Relaxed structures from a DFT study of one impact of a neutral 25 eV Ar atom on Si(100)-(2×1), with one H on each dimer atom, after adding 2.5 HCl per nm²; incident along the normal, on a line that passes 0.89 Å from H 0.8 Å below the top and 0.40 Å from Si 2.1 Å below the top

They can include metastable forms, forms that only their symmetry keeps from distorting, and reference structures, such as a clean host or a free molecule. Many lattices were held, and may come from another functional. Learned potentials proposed many of the starting structures, and made any amorphous part.

A slab (6 Cl, 54 H and 144 Si atoms), relaxed in r2SCAN with the first 64 atoms held:
204
Lattice="10.8715 10.8715 0 -10.8715 10.8715 0 0 0 28.9" pbc="T T F"
H 0.806 0.806 2.006
H 1.912 1.912 2.006
H -1.914 3.522 2
H 3.524 3.524 2.006
H -0.804 4.632 2
H 4.63 4.63 2.006
H -4.63 6.242 2.006
H 0.804 6.239 2
H 6.242 6.242 2.006
H -3.524 7.348 2.006
H 7.348 7.348 2.006
H 1.914 7.35 2
H -7.35 8.957 2
H -1.912 8.959 2.006
H 3.521 8.957 2
H 8.959 8.959 2.006
H -6.239 10.068 2
H -0.806 10.066 2.006
H 4.632 10.068 2
H 10.066 10.066 2.006
H -4.632 11.675 2
H 0.806 11.677 2.006
H 6.239 11.675 2
H -3.522 12.786 2
H 1.912 12.784 2.006
H 7.35 12.786 2
H -1.914 14.393 2
H 3.524 14.395 2.006
H -0.804 15.504 2
H 4.63 15.502 2.006
H 0.804 17.111 2
H 1.914 18.222 2
Si 0 0 2.928
Si -2.718 2.718 2.928
Si 2.718 2.718 2.928
Si -5.436 5.436 2.928
Si 0 5.436 2.928
Si 5.436 5.436 2.928
Si -8.154 8.154 2.928
Si -2.718 8.154 2.928
Si 2.718 8.154 2.928
Si 8.154 8.154 2.928
Si -5.436 10.872 2.928
Si 0 10.872 2.928
Si 5.436 10.872 2.928
Si -2.718 13.589 2.928
Si 2.718 13.589 2.928
Si 0 16.307 2.928
Si -1.359 1.359 4.287
Si -4.077 4.077 4.287
Si 1.359 4.077 4.287
Si -6.795 6.795 4.287
Si -1.359 6.795 4.287
Si 4.077 6.795 4.287
Si -9.513 9.513 4.287
Si -4.077 9.513 4.287
Si 1.359 9.513 4.287
Si 6.795 9.513 4.287
Si -6.795 12.231 4.287
Si -1.359 12.231 4.287
Si 4.077 12.231 4.287
Si -4.077 14.948 4.287
Si 1.359 14.948 4.287
Si -1.359 17.666 4.287
Si -0.003 2.721 5.648
Si -2.727 5.447 5.637
Si 2.711 5.439 5.649
Si -0.005 8.157 5.636
Si -8.155 10.873 5.635
Si 2.717 10.873 5.635
Si -5.443 13.596 5.634
Si -0.003 13.592 5.648
Si 5.428 13.596 5.634
Si -2.727 16.318 5.637
Si 2.71 16.311 5.649
Si -0.005 19.029 5.636
Si -5.441 8.16 5.655
Si 5.43 8.16 5.655
Si -2.722 10.879 5.65
Si 8.15 10.879 5.65
Si -1.375 4.093 6.992
Si 4.068 4.068 7.002
Si -4.076 6.799 7.01
Si 1.334 6.797 7.002
Si 6.795 6.799 7.01
Si -6.808 9.529 7.011
Si -1.349 9.52 6.999
Si 4.063 9.529 7.011
Si -9.507 12.225 6.998
Si 1.365 12.225 6.998
Si -4.087 12.256 7.001
Si 6.785 12.256 7.001
Si 4.068 14.94 7.002
Si -1.375 14.965 6.992
Si 1.334 17.669 7.002
Si -1.349 20.392 6.999
Si 0.007 0.009 8.365
Si 2.708 2.708 8.37
Si -2.741 2.762 8.359
Si -0.036 5.444 8.368
Si 5.425 5.428 8.354
Si -2.709 8.173 8.355
Si 2.676 8.173 8.351
Si 8.162 8.173 8.355
Si -5.459 10.919 8.361
Si 0.007 10.881 8.365
Si 5.413 10.919 8.361
Si -2.741 13.634 8.359
Si 2.708 13.58 8.37
Si -0.036 16.316 8.368
Si 5.425 16.3 8.354
Si 2.676 19.044 8.351
Si -1.354 1.406 9.674
Si 1.317 4.055 9.699
Si -1.378 6.814 9.746
Si 4.032 6.787 9.659
Si -4.07 9.563 9.667
Si 6.802 9.563 9.667
Si -1.354 12.277 9.674
Si 1.317 14.927 9.699
Si -1.378 17.686 9.746
Si 4.032 17.658 9.659
Si -4.097 4.098 9.763
Si 1.345 9.524 9.761
Si -6.81 12.253 9.777
Si 4.061 12.253 9.777
Si -4.097 14.969 9.763
Si 1.345 20.396 9.761
Si -5.456 8.174 10.93
Si 5.416 8.174 10.93
Si 2.671 5.413 11.013
Si -2.693 10.933 11.014
Si 8.179 10.933 11.014
Si 2.671 16.285 11.013
Si -0.032 2.722 11.098
Si -2.764 5.497 11.125
Si -0.027 8.164 11.128
Si -8.158 10.87 11.141
Si 2.714 10.87 11.141
Si -0.032 13.594 11.098
Si -2.764 16.369 11.125
Si -0.027 19.036 11.128
Si -5.447 13.614 11.154
Si 5.424 13.614 11.154
Si -1.397 4.109 12.439
Si 4.098 4.215 12.437
Si 1.401 6.789 12.429
Si -4.166 6.914 12.417
Si 6.706 6.914 12.417
Si -6.743 9.453 12.407
Si -1.439 9.545 12.43
Si 4.129 9.453 12.407
Si 9.433 9.545 12.43
Si -4.041 12.221 12.449
Si 6.831 12.221 12.449
Si -1.397 14.98 12.439
Si 4.098 15.086 12.437
Si 1.401 17.66 12.429
Si 1.26 1.291 12.457
Si 1.26 12.162 12.457
H 2.055 2.113 13.392
H 3.302 3.434 13.408
H 2.055 12.984 13.392
H 3.302 14.306 13.408
Si -3.246 8.678 13.639
Si 7.625 8.678 13.639
Si -4.949 10.384 13.618
Si 5.922 10.384 13.618
Si -0.059 5.52 13.749
Si -5.923 6.014 13.655
Si 4.948 6.014 13.655
Si -7.659 7.68 13.651
Si 3.213 7.68 13.651
Si -0.059 16.392 13.749
Si -2.825 2.841 13.797
Si 0.043 10.697 13.796
Si -2.824 13.713 13.797
Si 0.043 21.568 13.796
H 1.001 9.695 14.353
H -3.802 14.64 14.44
H 7.07 14.64 14.44
H 1.001 20.567 14.353
H -0.942 6.448 14.514
H -0.942 17.319 14.514
H -2.055 2.168 14.871
H -0.609 11.382 14.942
H 10.262 11.382 14.942
H -2.055 13.04 14.871
H -8.019 8.056 15.05
H 2.853 8.056 15.05
H -2.905 8.31 15.045
H 7.967 8.31 15.045
H -5.556 5.647 15.054
H 5.315 5.647 15.054
Cl 0.98 4.424 15.177
Cl 0.98 15.296 15.177
Si -5.611 10.865 15.799
Si 5.261 10.865 15.799
Cl -7.128 12.255 15.768
Cl 3.743 12.255 15.768
H -6.119 9.698 16.554
H 4.752 9.698 16.554
Cl -4.047 11.637 16.888
Cl 6.825 11.637 16.888

A slab after an impact (6 Cl, 54 H and 144 Si atoms), relaxed in r2SCAN with the first 64 atoms held:
204
Lattice="10.8715 10.8715 0 -10.8715 10.8715 0 0 0 28.9" pbc="T T F"
H 0.806 0.806 2.006
H 1.912 1.912 2.006
H -1.914 3.522 2
H 3.524 3.524 2.006
H -0.804 4.632 2
H 4.63 4.63 2.006
H -4.63 6.242 2.006
H 0.804 6.239 2
H 6.242 6.242 2.006
H -3.524 7.348 2.006
H 7.348 7.348 2.006
H 1.914 7.35 2
H -7.35 8.957 2
H -1.912 8.959 2.006
H 3.521 8.957 2
H 8.959 8.959 2.006
H -6.239 10.068 2
H -0.806 10.066 2.006
H 4.632 10.068 2
H 10.066 10.066 2.006
H -4.632 11.675 2
H 0.806 11.677 2.006
H 6.239 11.675 2
H -3.522 12.786 2
H 1.912 12.784 2.006
H 7.35 12.786 2
H -1.914 14.393 2
H 3.524 14.395 2.006
H -0.804 15.504 2
H 4.63 15.502 2.006
H 0.804 17.111 2
H 1.914 18.222 2
Si 0 0 2.928
Si -2.718 2.718 2.928
Si 2.718 2.718 2.928
Si -5.436 5.436 2.928
Si 0 5.436 2.928
Si 5.436 5.436 2.928
Si -8.154 8.154 2.928
Si -2.718 8.154 2.928
Si 2.718 8.154 2.928
Si 8.154 8.154 2.928
Si -5.436 10.872 2.928
Si 0 10.872 2.928
Si 5.436 10.872 2.928
Si -2.718 13.589 2.928
Si 2.718 13.589 2.928
Si 0 16.307 2.928
Si -1.359 1.359 4.287
Si -4.077 4.077 4.287
Si 1.359 4.077 4.287
Si -6.795 6.795 4.287
Si -1.359 6.795 4.287
Si 4.077 6.795 4.287
Si -9.513 9.513 4.287
Si -4.077 9.513 4.287
Si 1.359 9.513 4.287
Si 6.795 9.513 4.287
Si -6.795 12.231 4.287
Si -1.359 12.231 4.287
Si 4.077 12.231 4.287
Si -4.077 14.948 4.287
Si 1.359 14.948 4.287
Si -1.359 17.666 4.287
Si 0.001 2.713 5.645
Si -2.723 5.442 5.631
Si 2.726 5.43 5.635
Si -0.002 8.153 5.63
Si 5.429 8.161 5.645
Si -8.15 10.865 5.634
Si -2.721 10.875 5.646
Si 2.717 10.875 5.632
Si 8.162 10.868 5.646
Si -5.435 13.586 5.632
Si -0.002 13.592 5.642
Si 5.432 13.588 5.624
Si -2.721 16.314 5.632
Si 2.718 16.308 5.649
Si 0.004 19.022 5.636
Si -5.438 8.156 5.65
Si -1.367 4.091 6.979
Si -4.078 6.789 7.001
Si 1.365 6.797 6.969
Si 6.788 6.791 6.99
Si -6.8 9.52 7.012
Si -1.349 9.513 6.99
Si 4.073 9.537 7
Si -9.504 12.21 6.993
Si -4.083 12.243 7
Si 1.369 12.232 6.991
Si 6.791 12.245 6.976
Si -6.8 14.925 6.991
Si 4.072 14.924 6.988
Si -1.363 14.966 6.986
Si 1.353 17.673 7.007
Si -1.332 20.383 7.001
Si -2.726 2.733 8.324
Si 0.014 5.435 8.317
Si -2.707 8.156 8.345
Si 2.706 8.159 8.326
Si 8.146 8.167 8.325
Si 0.027 10.864 8.339
Si 5.416 10.935 8.348
Si -2.724 13.621 8.34
Si -5.436 16.277 8.334
Si 5.439 16.263 8.336
Si -10.823 10.847 8.379
Si -5.456 10.906 8.365
Si -8.154 13.559 8.354
Si 2.706 13.591 8.37
Si -0.023 16.318 8.36
Si 2.703 19.037 8.373
Si -1.35 1.375 9.636
Si 4.048 6.762 9.637
Si 6.791 9.562 9.64
Si -1.335 12.257 9.636
Si 4.053 17.61 9.648
Si 1.329 4.036 9.666
Si -1.305 6.806 9.684
Si -4.066 9.549 9.669
Si 1.383 9.518 9.723
Si -4.089 14.943 9.739
Si 1.328 14.946 9.714
Si 6.806 14.933 9.734
Si -1.403 17.673 9.705
Si -9.47 9.514 9.818
Si -6.813 12.238 9.775
Si 4.077 12.284 9.771
Si -5.307 7.995 10.889
Si 5.423 8.159 10.902
Si -0.018 2.683 11.041
Si -2.581 5.371 11.015
Si 2.692 5.377 10.983
Si -2.657 10.909 10.982
Si 8.15 10.944 10.98
Si 0.028 8.157 11.087
Si 2.745 10.865 11.103
Si -5.431 13.575 11.128
Si -0.021 13.571 11.062
Si -2.763 16.338 11.1
Si 2.665 16.32 11.059
Si -0.082 19.034 11.077
Si -8.079 10.866 11.214
Si 5.422 13.658 11.176
Si -3.866 6.802 12.284
Si 1.245 1.284 12.411
Si -1.31 4.033 12.42
Si 4.118 4.179 12.413
Si 1.435 6.767 12.387
Si 6.713 6.894 12.383
Si 4.143 9.442 12.379
Si 9.396 9.549 12.374
Si -1.337 9.578 12.389
Si -4.058 12.126 12.406
Si 1.333 12.198 12.413
Si 6.822 12.228 12.443
Si -1.446 14.885 12.401
Si 1.22 17.609 12.396
Si 4.159 15.225 12.483
Si -6.407 8.363 12.897
H 2.181 13.069 13.259
H 2.007 18.441 13.348
H 1.956 2.157 13.371
H 3.327 3.389 13.382
Si -3.117 8.612 13.538
Si -7.4 10.31 13.465
Si 4.96 5.989 13.621
Si -5.66 6.174 13.57
Si 3.232 7.663 13.617
Si 7.621 8.663 13.603
Si 5.928 10.374 13.598
H 3.464 14.504 13.576
Si -0.031 5.514 13.707
Si -4.897 10.286 13.655
Si -0.187 16.314 13.732
Si -2.877 2.915 13.754
Si 0.122 10.752 13.777
Si 10.782 10.785 13.753
Si -2.898 13.644 13.758
H -3.898 3.939 14.141
H 1.066 9.746 14.347
H -3.877 14.619 14.318
H -0.973 6.447 14.393
H -1.102 17.239 14.462
H 0.719 20.703 14.567
H 9.978 11.617 14.69
H -2.837 8.211 14.947
H -0.571 11.432 14.9
H -2.163 13.017 14.885
H -2.279 2.39 15.003
H 5.331 5.637 15.021
H -5.47 5.924 15.025
H 2.861 8.029 15.014
H 7.983 8.307 15.006
Cl 0.989 4.519 15.215
Cl 0.887 15.289 15.185
Si 5.276 10.798 15.791
Cl 3.794 12.228 15.8
Si -5.14 10.815 15.917
Cl -5.906 12.723 16.082
H 4.736 9.614 16.495
H -6.06 9.895 16.624
Cl 6.861 11.477 16.909
Cl -3.359 10.787 16.952

A slab (6 Cl, 54 H and 144 Si atoms), relaxed in PBEsol with the first 64 atoms held:
204
Lattice="10.8715 10.8715 0 -10.8715 10.8715 0 0 0 28.9" pbc="T T F"
H 0.806 0.806 2.006
H 1.912 1.912 2.006
H -1.914 3.522 2
H 3.524 3.524 2.006
H -0.804 4.632 2
H 4.63 4.63 2.006
H -4.63 6.242 2.006
H 0.804 6.239 2
H 6.242 6.242 2.006
H -3.524 7.348 2.006
H 7.348 7.348 2.006
H 1.914 7.35 2
H -7.35 8.957 2
H -1.912 8.959 2.006
H 3.521 8.957 2
H 8.959 8.959 2.006
H -6.239 10.068 2
H -0.806 10.066 2.006
H 4.632 10.068 2
H 10.066 10.066 2.006
H -4.632 11.675 2
H 0.806 11.677 2.006
H 6.239 11.675 2
H -3.522 12.786 2
H 1.912 12.784 2.006
H 7.35 12.786 2
H -1.914 14.393 2
H 3.524 14.395 2.006
H -0.804 15.504 2
H 4.63 15.502 2.006
H 0.804 17.111 2
H 1.914 18.222 2
Si 0 0 2.928
Si -2.718 2.718 2.928
Si 2.718 2.718 2.928
Si -5.436 5.436 2.928
Si 0 5.436 2.928
Si 5.436 5.436 2.928
Si -8.154 8.154 2.928
Si -2.718 8.154 2.928
Si 2.718 8.154 2.928
Si 8.154 8.154 2.928
Si -5.436 10.872 2.928
Si 0 10.872 2.928
Si 5.436 10.872 2.928
Si -2.718 13.589 2.928
Si 2.718 13.589 2.928
Si 0 16.307 2.928
Si -1.359 1.359 4.287
Si -4.077 4.077 4.287
Si 1.359 4.077 4.287
Si -6.795 6.795 4.287
Si -1.359 6.795 4.287
Si 4.077 6.795 4.287
Si -9.513 9.513 4.287
Si -4.077 9.513 4.287
Si 1.359 9.513 4.287
Si 6.795 9.513 4.287
Si -6.795 12.231 4.287
Si -1.359 12.231 4.287
Si 4.077 12.231 4.287
Si -4.077 14.948 4.287
Si 1.359 14.948 4.287
Si -1.359 17.666 4.287
Si -0.006 2.724 5.64
Si -2.731 5.45 5.628
Si 2.71 5.44 5.643
Si -5.442 8.16 5.648
Si -0.008 8.161 5.631
Si 5.429 8.16 5.648
Si -8.154 10.874 5.627
Si -2.723 10.88 5.646
Si 2.717 10.873 5.627
Si 8.149 10.88 5.646
Si -5.445 13.597 5.626
Si -0.006 13.596 5.64
Si 5.427 13.597 5.626
Si -2.731 16.321 5.628
Si 2.71 16.312 5.643
Si -0.008 19.032 5.631
Si -1.38 4.095 6.974
Si 4.07 4.07 6.988
Si -4.077 6.8 6.999
Si 1.334 6.799 6.987
Si 6.794 6.8 6.999
Si -6.807 9.528 6.997
Si -1.35 9.522 6.99
Si 4.064 9.528 6.997
Si 9.522 9.522 6.99
Si -9.506 12.228 6.98
Si 1.366 12.228 6.98
Si -4.09 12.256 6.984
Si 6.782 12.256 6.984
Si 4.07 14.941 6.988
Si -1.38 14.966 6.974
Si 1.334 17.67 6.987
Si -2.736 2.754 8.334
Si -0.029 5.435 8.34
Si -2.701 8.162 8.338
Si 2.684 8.165 8.33
Si -10.85 10.874 8.342
Si -5.449 10.908 8.338
Si 0.021 10.874 8.342
Si 5.422 10.909 8.338
Si -8.152 13.571 8.344
Si -2.736 13.626 8.335
Si 2.719 13.571 8.344
Si -5.437 16.292 8.336
Si -0.029 16.307 8.34
Si 5.434 16.292 8.336
Si -2.701 19.033 8.338
Si 2.684 19.037 8.33
Si -1.345 1.397 9.639
Si 4.038 6.777 9.634
Si -4.058 9.557 9.643
Si 6.813 9.557 9.643
Si -1.345 12.269 9.639
Si 4.038 17.649 9.634
Si 1.32 4.04 9.663
Si -4.087 4.088 9.736
Si -1.365 6.8 9.719
Si -9.515 9.516 9.734
Si 1.357 9.516 9.734
Si -6.798 12.243 9.744
Si 4.074 12.243 9.744
Si 1.32 14.912 9.663
Si -4.087 14.959 9.736
Si -1.365 17.671 9.719
Si -5.454 8.176 10.895
Si 5.417 8.176 10.895
Si 2.673 5.4 10.973
Si -2.686 10.931 10.983
Si 8.186 10.931 10.983
Si 2.673 16.271 10.973
Si -0.024 2.71 11.061
Si -2.751 5.485 11.092
Si -0.015 8.152 11.091
Si -8.147 10.867 11.105
Si 2.724 10.867 11.105
Si -5.44 13.605 11.118
Si -0.024 13.582 11.061
Si 5.432 13.605 11.118
Si -2.751 16.357 11.092
Si -0.015 19.024 11.091
Si 1.27 1.285 12.416
Si -1.383 4.095 12.403
Si 4.099 4.201 12.392
Si 1.411 6.779 12.391
Si -4.158 6.905 12.366
Si 6.714 6.905 12.366
Si -6.737 9.455 12.374
Si -1.432 9.531 12.384
Si 4.134 9.455 12.374
Si 9.44 9.531 12.384
Si -4.034 12.218 12.414
Si 1.27 12.156 12.416
Si 6.837 12.218 12.414
Si -1.383 14.967 12.403
Si 4.099 15.073 12.392
Si 1.411 17.651 12.391
H 2.071 2.129 13.356
H 3.287 3.405 13.365
H 2.071 13.001 13.356
H 3.287 14.276 13.365
Si -5.918 6.006 13.597
Si 4.954 6.006 13.597
Si -7.647 7.673 13.603
Si 3.224 7.673 13.603
Si -3.243 8.67 13.59
Si 7.629 8.67 13.589
Si -4.938 10.379 13.578
Si 5.934 10.379 13.578
Si -0.064 5.527 13.706
Si 0.055 10.681 13.744
Si -0.064 16.399 13.707
Si 0.055 21.553 13.744
Si -2.819 2.836 13.76
Si -2.819 13.707 13.76
H 1.03 9.671 14.3
H 1.03 20.542 14.3
H -0.979 6.483 14.434
H -3.813 14.658 14.382
H 7.058 14.658 14.382
H -0.979 17.355 14.435
H -2.061 2.144 14.856
H -0.61 11.373 14.899
H 10.261 11.373 14.899
H -2.061 13.015 14.856
H -5.554 5.645 15.013
H 5.317 5.645 15.012
H -8.012 8.053 15.016
H 2.86 8.053 15.016
H -2.901 8.308 15.012
H 7.971 8.309 15.012
Cl 0.962 4.448 15.164
Cl 0.962 15.32 15.164
Si -5.591 10.847 15.768
Si 5.28 10.847 15.768
Cl -7.113 12.241 15.758
Cl 3.758 12.241 15.758
H -6.102 9.66 16.521
H 4.77 9.66 16.521
Cl -4.017 11.61 16.859
Cl 6.855 11.611 16.859

A slab after an impact (6 Cl, 54 H and 144 Si atoms), relaxed in PBEsol with the first 64 atoms held:
204
Lattice="10.8715 10.8715 0 -10.8715 10.8715 0 0 0 28.9" pbc="T T F"
H 0.806 0.806 2.006
H 1.912 1.912 2.006
H -1.914 3.522 2
H 3.524 3.524 2.006
H -0.804 4.632 2
H 4.63 4.63 2.006
H -4.63 6.242 2.006
H 0.804 6.239 2
H 6.242 6.242 2.006
H -3.524 7.348 2.006
H 7.348 7.348 2.006
H 1.914 7.35 2
H -7.35 8.957 2
H -1.912 8.959 2.006
H 3.521 8.957 2
H 8.959 8.959 2.006
H -6.239 10.068 2
H -0.806 10.066 2.006
H 4.632 10.068 2
H 10.066 10.066 2.006
H -4.632 11.675 2
H 0.806 11.677 2.006
H 6.239 11.675 2
H -3.522 12.786 2
H 1.912 12.784 2.006
H 7.35 12.786 2
H -1.914 14.393 2
H 3.524 14.395 2.006
H -0.804 15.504 2
H 4.63 15.502 2.006
H 0.804 17.111 2
H 1.914 18.222 2
Si 0 0 2.928
Si -2.718 2.718 2.928
Si 2.718 2.718 2.928
Si -5.436 5.436 2.928
Si 0 5.436 2.928
Si 5.436 5.436 2.928
Si -8.154 8.154 2.928
Si -2.718 8.154 2.928
Si 2.718 8.154 2.928
Si 8.154 8.154 2.928
Si -5.436 10.872 2.928
Si 0 10.872 2.928
Si 5.436 10.872 2.928
Si -2.718 13.589 2.928
Si 2.718 13.589 2.928
Si 0 16.307 2.928
Si -1.359 1.359 4.287
Si -4.077 4.077 4.287
Si 1.359 4.077 4.287
Si -6.795 6.795 4.287
Si -1.359 6.795 4.287
Si 4.077 6.795 4.287
Si -9.513 9.513 4.287
Si -4.077 9.513 4.287
Si 1.359 9.513 4.287
Si 6.795 9.513 4.287
Si -6.795 12.231 4.287
Si -1.359 12.231 4.287
Si 4.077 12.231 4.287
Si -4.077 14.948 4.287
Si 1.359 14.948 4.287
Si -1.359 17.666 4.287
Si -0.004 2.725 5.632
Si -2.729 5.448 5.631
Si 2.725 5.432 5.632
Si -5.422 8.149 5.638
Si -0.007 8.158 5.626
Si 5.435 8.154 5.632
Si -2.719 10.878 5.644
Si 2.717 10.875 5.626
Si 8.138 10.902 5.642
Si -5.433 13.583 5.619
Si -0.001 13.593 5.64
Si 5.427 13.601 5.624
Si -2.712 16.311 5.635
Si 2.739 16.3 5.648
Si -0.019 19.012 5.572
Si -8.156 10.842 5.681
Si 1.386 1.405 6.991
Si -1.367 4.096 6.961
Si -4.073 6.797 7.008
Si 1.363 6.808 6.957
Si 6.809 6.811 6.978
Si -6.715 9.531 7.022
Si -1.349 9.52 6.989
Si 4.067 9.516 6.967
Si 9.519 9.547 7.011
Si 1.377 12.239 6.979
Si -4.061 12.265 6.991
Si 6.778 12.267 6.971
Si 4.08 14.931 6.994
Si -6.76 14.956 6.969
Si -1.335 14.974 6.99
Si 1.357 17.629 7.045
Si 1.075 20.015 7.422
Si -2.755 2.785 8.314
Si 0.008 5.442 8.288
Si -2.706 8.169 8.345
Si 2.703 8.162 8.318
Si 0.033 10.874 8.326
Si 5.419 10.899 8.288
Si -8.097 13.599 8.321
Si -2.712 13.638 8.322
Si -5.405 16.3 8.317
Si 5.447 16.278 8.344
Si -2.688 19.024 8.316
Si -0.011 0.163 8.418
Si -7.948 8.111 8.44
Si -5.387 10.915 8.368
Si 2.71 13.595 8.356
Si -0.008 16.297 8.404
Si 1.367 4.073 9.607
Si 4.063 6.774 9.615
Si 6.8 9.546 9.585
Si -1.335 12.262 9.615
Si -1.423 1.496 9.703
Si -1.307 6.808 9.661
Si -4.068 9.51 9.713
Si 1.375 9.517 9.712
Si 4.067 12.209 9.685
Si -6.77 12.261 9.731
Si 1.37 14.93 9.747
Si -4.071 14.961 9.721
Si 6.786 14.953 9.736
Si -1.353 17.711 9.713
Si 4.095 17.496 9.787
Si 1.316 20.345 9.817
Si 5.443 8.161 10.874
Si 8.155 10.899 10.942
Si 0.041 2.756 11.01
Si 2.711 5.393 10.959
Si -2.682 5.495 11.015
Si -5.469 8.114 11.006
Si -2.651 10.916 10.971
Si -0.028 13.574 11.047
Si 0.022 8.149 11.066
Si -8.085 10.859 11.085
Si 2.733 10.865 11.085
Si -5.399 13.594 11.107
Si 5.399 13.567 11.053
Si -2.726 16.348 11.052
Si 2.597 16.341 11.181
Si 0.033 18.919 11.164
Si 6.742 6.884 12.339
Si 4.148 9.446 12.339
Si 9.422 9.493 12.327
Si 1.314 1.317 12.363
Si -1.292 4.146 12.358
Si 4.132 4.184 12.381
Si 1.455 6.787 12.363
Si -4.009 6.896 12.379
Si -1.36 9.545 12.364
Si -6.64 9.55 12.432
Si 1.296 12.177 12.396
Si 6.779 12.169 12.368
Si -3.942 12.252 12.402
Si -1.333 15.003 12.377
Si 4.114 14.998 12.403
Si 1.562 17.891 12.621
H 2.104 13.045 13.311
H 2.065 2.127 13.375
H 3.317 3.39 13.354
H -7.46 8.783 13.429
H 3.452 14.207 13.493
Si -2.692 2.729 13.579
Si -5.092 5.241 13.577
Si 4.982 5.998 13.58
Si 3.258 7.671 13.584
Si 7.636 8.649 13.575
Si -3.135 8.687 13.611
Si 5.932 10.342 13.578
Si -4.793 10.419 13.585
Si 10.537 11.09 13.566
Si -0.078 16.554 13.593
H -3.973 4.103 13.662
Si -0.02 5.574 13.707
Si 0.101 10.707 13.745
H 9.453 12.251 13.701
Si -2.786 13.789 13.735
H -1.149 17.481 14.149
H 1.063 9.704 14.336
H -3.83 14.729 14.29
H -0.95 6.522 14.424
H -0.615 11.406 14.866
H -2.089 13.116 14.881
H -5.378 5.507 15.028
H 5.352 5.64 14.995
H 2.886 8.051 14.994
H -2.776 8.31 15.025
H 8.009 8.303 14.993
H -0.011 21.667 15.004
H -2.69 2.757 15.079
Cl 0.959 4.481 15.181
Cl 0.703 15.53 15.251
Si -5.502 10.803 15.764
Si 5.332 10.799 15.782
Cl -6.992 12.235 15.758
Cl 3.903 12.282 15.854
H -6.08 9.596 16.434
H 4.781 9.624 16.525
Cl 6.986 11.437 16.841
Cl -3.961 11.474 16.958
